Ti3W2Ru (P4/mmm) | SevenNet-0 (machine-learned potential) | elastic constant C44: 38.47 GPa | Poisson's ratio (Hill average): 0.406 | longitudinal speed of sound in a polycrystal: 4.997 km/s | transverse speed of sound in a polycrystal: 1.985 km/s | elastic Debye temperature: 268.9 K
YNbN2 (R-3m) | PET-OMAD-S (machine-learned potential) | elastic constant C44: 175.5 GPa | Poisson's ratio (Hill average): 0.244 | longitudinal speed of sound in a polycrystal: 7.579 km/s | transverse speed of sound in a polycrystal: 4.412 km/s | elastic Debye temperature: 636.8 K
In2GeTe (I-42d) | SG4 | elastic constant C44: 24.24 GPa | Poisson's ratio (Hill average): 0.311 | longitudinal speed of sound in a polycrystal: 3.474 km/s | transverse speed of sound in a polycrystal: 1.821 km/s | elastic Debye temperature: 190.7 K
Cs3KSe2 (P-4m2) | PET-OMAD-S (machine-learned potential) | elastic constant C44: 4.40 GPa | Poisson's ratio (Hill average): 0.343 | longitudinal speed of sound in a polycrystal: 2.451 km/s | transverse speed of sound in a polycrystal: 1.198 km/s | elastic Debye temperature: 112.6 K
CsKLa2O4 (P-6m2) | PET-OMat-S+D3(BJ) (machine-learned potential) | elastic constant C44: 16.56 GPa | Poisson's ratio (Hill average): 0.299 | longitudinal speed of sound in a polycrystal: 4.494 km/s | transverse speed of sound in a polycrystal: 2.408 km/s | elastic Debye temperature: 296.4 K
BaCoNiAs2 (I-4m2) | SevenNet-0 (machine-learned potential) | elastic constant C44: 24.40 GPa | Poisson's ratio (Hill average): 0.364 | longitudinal speed of sound in a polycrystal: 3.806 km/s | transverse speed of sound in a polycrystal: 1.762 km/s | elastic Debye temperature: 217.1 K
ZnAlAsS (R3m) | MACE-MPA-0 (machine-learned potential) | elastic constant C44: 29.36 GPa | Poisson's ratio (Hill average): 0.308 | longitudinal speed of sound in a polycrystal: 5.498 km/s | transverse speed of sound in a polycrystal: 2.894 km/s | elastic Debye temperature: 344.1 K
chalcopyrite cadmium tin arsenide | PET-OMAD-S (machine-learned potential) | elastic constant C44: 33.05 GPa | highest zone-centre vibration of the computed cell: 222.3 cm⁻¹ | Poisson's ratio (Hill average): 0.302 | longitudinal speed of sound in a polycrystal: 3.918 km/s | transverse speed of sound in a polycrystal: 2.086 km/s | elastic Debye temperature: 228.5 K [experiment: transverse speed of sound 2.06 km/s, Debye temperature 234 K (from data near 4 K, thermal conductivity)]
YCoSi (P4/nmm) | SevenNet-l3i5 (machine-learned potential) | elastic constant C44: 51.17 GPa | Poisson's ratio (Hill average): 0.284 | longitudinal speed of sound in a polycrystal: 5.168 km/s | transverse speed of sound in a polycrystal: 2.836 km/s | elastic Debye temperature: 361.9 K
AgPbIrH6 (P3m1) | PBEsol | elastic constant C44: -0.18 GPa
GeHgS2 (P-3m1) | PET-OMAD-S (machine-learned potential) | elastic constant C44: 3.43 GPa | Poisson's ratio (Hill average): 0.314
InAl4Sb5 (I-4m2) | MACE-MPA-0 (machine-learned potential) | elastic constant C44: 30.57 GPa | Poisson's ratio (Hill average): 0.298 | Vickers hardness (empirical estimate): 3.530 GPa | longitudinal speed of sound in a polycrystal: 4.275 km/s | transverse speed of sound in a polycrystal: 2.292 km/s | elastic Debye temperature: 242.5 K
BaMg2Au (R3m) | MACE-MPA-0 (machine-learned potential) | elastic constant C44: 11.70 GPa | Poisson's ratio (Hill average): 0.289 | longitudinal speed of sound in a polycrystal: 2.968 km/s | transverse speed of sound in a polycrystal: 1.617 km/s | elastic Debye temperature: 171.3 K
LiRhS2 (P-3m1) | PET-MAD-S 1.6+D3(BJ) (machine-learned potential) | elastic constant C44: 36.43 GPa | Poisson's ratio (Hill average): 0.275 | longitudinal speed of sound in a polycrystal: 5.429 km/s | transverse speed of sound in a polycrystal: 3.026 km/s | elastic Debye temperature: 403.9 K
Li2MgHgN2 (R3m) | PBEsol | elastic constant C44: 71.30 GPa | Poisson's ratio (Hill average): 0.284 | longitudinal speed of sound in a polycrystal: 4.980 km/s | transverse speed of sound in a polycrystal: 2.736 km/s | elastic Debye temperature: 400.5 K
HfIr2Si2 (I4/mmm) | PET-OMat-S (machine-learned potential) | elastic constant C44: 64.56 GPa | Poisson's ratio (Hill average): 0.325 | longitudinal speed of sound in a polycrystal: 4.905 km/s | transverse speed of sound in a polycrystal: 2.495 km/s | elastic Debye temperature: 332.9 K
LaTeF (P4/nmm) | PET-OMAD-S (machine-learned potential) | elastic constant C44: 44.10 GPa | Poisson's ratio (Hill average): 0.284 | longitudinal speed of sound in a polycrystal: 3.623 km/s | transverse speed of sound in a polycrystal: 1.991 km/s | elastic Debye temperature: 231.8 K
CaPt2Zn3 (P6/mmm) | PET-MAD-S 1.6 (machine-learned potential) | elastic constant C44: 64.00 GPa | Poisson's ratio (Hill average): 0.301 | longitudinal speed of sound in a polycrystal: 4.153 km/s | transverse speed of sound in a polycrystal: 2.217 km/s | elastic Debye temperature: 284.4 K
Rb5CuSb2 (R-3m) | PET-OMat-S+D3(BJ) (machine-learned potential) | elastic constant C44: 3.45 GPa | Poisson's ratio (Hill average): 0.308
MoTiAl2 (P4/mmm) | SevenNet-l3i5 (machine-learned potential) (remark: doubtful: the cell is unstable against strain in DFT) | elastic constant C44: 70.81 GPa | Poisson's ratio (Hill average): 0.390
Ge2Sb2Se5 (R3m) | rVV10 | elastic constant C44: 8.46 GPa | Poisson's ratio (Hill average): 0.329
NaLi2MoF6 (R-3) | LC-ωPBE | elastic constant C44: 22.84 GPa | largest spin moment on one atom: 2.031 μB | Poisson's ratio (Hill average): 0.298 | longitudinal speed of sound in a polycrystal: 5.081 km/s | transverse speed of sound in a polycrystal: 2.724 km/s | elastic Debye temperature: 392.7 K
MgCo2P2 (I4/mmm) | SevenNet-l3i5 (machine-learned potential) | elastic constant C44: 35.42 GPa | Poisson's ratio (Hill average): 0.360 | longitudinal speed of sound in a polycrystal: 6.406 km/s | transverse speed of sound in a polycrystal: 2.996 km/s | elastic Debye temperature: 429.3 K
PdAuAgCu (I-4m2) | PET-OMat-S (machine-learned potential) | elastic constant C44: 53.66 GPa | Poisson's ratio (Hill average): 0.380 | longitudinal speed of sound in a polycrystal: 3.725 km/s | transverse speed of sound in a polycrystal: 1.637 km/s | elastic Debye temperature: 219.7 K